DFT results

With RS-DDH, we obtain for trigonal ordered HfSnS3.5Se0.5 (P3m1, #156) a calculated maximum gap around the Fermi energy of 1.571 eV and a calculated occupied-unoccupied gap of 1.571 eV.
Calculations on hexagonal SrPdP(11-20) surface (P-6m2, #187) (6.1 Å film) with DFT (PBEsol) yield a specific surface energy of 1.19 J m⁻².
With DFT (PBEsol), we obtain for trigonal BaTiSe3(11-20) surface (P3m1, #156) (9.0 Å film) a valence band maximum below the vacuum level of 3.96 eV.
Calculations on VWSn (I4/mmm) with WC yield an electronic density of states near the Fermi level (within about 0.2 eV) of 0.941 states/eV per atom.
Calculations on NiTaO4 (I41md) with DFT (PBEsol) yield a mean atomic volume of 10.5 A^3/atom.
Calculations on hexagonal VIrGa (P-62m, #189) with HSE06 hybrid DFT yield an electronic density of states near the Fermi level (within about 0.2 eV) of 0.316 states/eV per atom.
Calculations on a S-on-O substitution (SO) (site 2 of 2) in rhombohedral Y3ScO6 (R-3, #148) (1 in 24) with HSE06 hybrid DFT yield a substitutional energy of 3.20 eV.
With DFT (PBEsol), we obtain for cubic MgAgP(110) surface (F-43m, #216) (8.6 Å film) an electron affinity (EA) of 3.99 eV.
Calculations on orthorhombic SrCaMgAsSb (Cmc2_1, #36) with BLYP yield a CBM effective mass of 0.31 m0.
Calculations on monoclinic HfTi4C2N3(001) surface (C2/m, #12) (14.5 Å film) with DFT (PBEsol) yield an electronic density of states near the Fermi level (within about 0.2 eV) of 0.317 states/eV per atom.
With DFT-LDA, we obtain for tetragonal ordered Mg0.2Cd0.8Se(100) surface (I-4, #82) (9.6 Å film) a valence band maximum below the vacuum level of 5.69 eV.
With BEEF-vdW, we obtain for tetragonal MnFe4PtNi4(110) surface (P4mm, #99) (7.2 Å film) an E_vac − EF of 4.83 eV.
Calculations on orthorhombic YCo2Ir3 (Cmmm, #65) with MACE-MPA-0 (machine-learned potential) yield an E_form of -0.25 eV per atom.
Calculations on In substituting for Zr (12-fold site) in Zr5Te4 (I4/m) (1 in 15) with MACE-MPA-0 (machine-learned potential) yield a substitutional energy of 1.08 eV.
With revTPSS, we obtain for Y4SiPTeSe (P2/m) (remark: doubtful: it includes the strain energy of another functional's geometry) an E_form of -1.57 eV per atom.
With DFT (PBEsol), we obtain for a neutral Al-on-P antisite (site 1 of 2) in Al3NP2 (P63mc) (48-atom cell) a calculated occupied-unoccupied gap of 0.000 eV.
With HSE06 hybrid DFT, we obtain for monoclinic PtNiSb4(110) surface (P2/m, #10) (12.6 Å film) an electronic density of states near the Fermi level (within about 0.2 eV) of 0.196 states/eV per atom.
With r2SCAN meta-GGA, we obtain for monoclinic Ni5As(110) surface (C2/m, #12) (12.2 Å film) a ⟨dNN⟩ of 2.336 angstrom, a separation of the film's two opposite outermost atomic planes of 10.52 angstrom and a smallest interatomic separation of 2.287 angstrom.
With r²SCAN+SOC, we obtain for tetragonal Pd2Au2Al(001) surface (I4/mmm, #139) (9.0 Å film) (remark: doubtful: it includes the strain energy of another functional's geometry) a specific surface energy of 1.10 J m⁻².
With DFT (PBEsol), we obtain for a neutral Ta vacancy (site 1 of 2) in Ta2MoAlN2 (P4/nmm) (48-atom cell) an electronic density of states near the Fermi level (within about 0.4 eV) of 0.328 states/eV per atom.
With r²SCAN+D3(BJ)+SOC, we obtain for orthorhombic Hg2ZnS3(010) surface (Cmc2_1, #36) (10.5 Å film) (remark: doubtful: it includes the strain energy of another functional's geometry) a specific surface energy of 0.42 J m⁻².
Calculations on rhombohedral BaNiCu2(11-20) surface (R-3m, #166) (4.2 Å film) with r2SCAN meta-GGA yield a specific surface energy of 1.00 J m⁻².
With r²SCAN+rVV10, we obtain for a neutral interstitial Li atom (Li_{i}) in triclinic Ga5AlPSb5 (P1, #1) (24-atom cell, from the pure elements) (remark: doubtful) a formation energy E_f of -0.21 eV.
Calculations on orthorhombic Ta2VRu5 (Pbam, #55) with TASK yield an electronic density of states near the Fermi level (within about 0.4 eV) of 0.477 states/eV per atom.